We ran GGA-PBEsol on a neutral Y vacancy in BaYCu₂Ge₂ (space group P-3m1, No. 164) (24-atom cell, μi = μi(pure element)) and found that its defect formation energy is 3.83 eV.